Simulation summary

compound	space group	system	functional	remark	result	observed
WNbCo4	F-43m	-	LAK	-	magnetic moment 1.3 μB/atom	-
ScBiAl2O6	R3	-	PBE	-	electron band mass 0.83 m_e	-
Sn2Si2Ge3C	Fmm2	-	PBE	-	lattice parameter a 7.849 Å; b-axis lattice constant 7.987 Å; unit cell dimension c 11.14 Å; volumetric mass density 4.980 g/cm3; average nearest-neighbor distance ⟨d_NN⟩ 2.224 Å	-
SnGeO4	P21/c	+1.5% biaxial strain in the (100) plane, other dimensions held	PET-OMat-S (machine-learned potential)	-	strain energy E_s 5.817 meV per atom; ⟨σ_∥⟩ (tension positive) 5.347 GPa	-
InGa5P6	Cm	+2.4% shear strain between [100] and [001]	PBE	-	average nearest-neighbor distance ⟨d_NN⟩ 2.394 Å; shortest bond length from In to its first coordination sphere 2.511 Å; longest In bond length in the first coordination shell 2.552 Å	-
SnPb4Si	P3m1	-	PBEsol	doubtful: it includes the strain energy of another functional's geometry	ΔE_f 0.4 eV/atom	-
nitratine (sodium nitrate)	-	-	r2SCAN	-	total (electronic + ionic) dielectric constant 5	static permittivity 6.85 (at 166 kHz)
CsKGe2Br6	Pm	-	r2SCAN	-	electron band mass 0.59 m_e	-